Simulation summary

We ran r2SCAN on r2SCAN+rVV10 geometries on a surface N atom (bonded to H and Si, and to C of the adsorbate; accepting an H bond from N, donating an H bond to N; level with the adsorbate-free surface's top heavy atom) beside reacted CH2 (turned into CH3 (with H from the slab, on N)) on β-Si3N4(0001) with 6.0 NH2 and 6.0 NH per nm² (coverage 0.67 per nm²) (remark: other products may be lower) and found that its Bader effective charge of nitrogen in the ground state is -1.60 e and its final-state partial charge on N from Bader analysis, including the charge of the core hole is -1.38 e.
We ran DFT (r2SCAN) on Va_N-Va_Ga in GaN (charge 0) and found that its ⟨q_Bader⟩ over 2 N atoms at 2.5 Å from the defect centre is -1.57 e, its Bader partial charge q on one nitrogen atom lying 2.6 Å from the defect center is -1.57 e, its ⟨q_Bader⟩ over 3 Ga atoms at 2.8 Å from the defect centre is 1.50 e, its Bader partial charge q on one gallium atom lying 3.0 Å from the defect center is 1.62 e, its ⟨q_Bader⟩ over 4 Ga atoms at 3.3 Å from the defect centre is 1.62 e and its ⟨q_Bader⟩ over 2 Ga atoms at 3.7 Å from the defect centre is 1.62 e.